DFT results

Calculations on the reaction O-[C3H9Si]* + RuCp2 → O-Ru(C5H5)* + [C3H9Si]C5H5 (RuCp2 = bis(cyclopentadienyl)ruthenium) at a full inhibitor layer of (dimethylamino)trimethylsilane (bound by SiMe3(NMe2) + H* → SiC3H9* + C2H7N; 2.8 per nm²) on amorphous SiO$_{2}$ surface bearing 4.1 OH groups per nm² (in-plane cell area 1.45 nm²) with HSE06-D3(BJ)//r²SCAN+rVV10 (remark: not checked against measurements; a higher saddle may lie on the way; one patch of a glass that a learned potential made; the slab has a lower form) yield a transition-state energy relative to the separated reactants of 3.81 eV and a reaction barrier from the adsorbed state of 4.38 eV.
With r²SCAN, we obtain for an H2O impurity (one molecule, intact or as two OH) in underdense amorphous InGaZnO$_{4}$ (4.75 g/cm³) (mean over near-void sites) (remark: a learned potential made the glass; not checked against measurements, and a related check on crystals missed) an energy difference ΔE (two hydroxyls minus intact molecule) of -0.45 eV.